Simulation summary

1. Au-Pb compound Au2Pb (Fd-3m, no. 227), +1% biaxial strain in the (001) plane: EAM (force field) lowest optical phonon at the zone centre (negative if imaginary) 43.14 cm⁻¹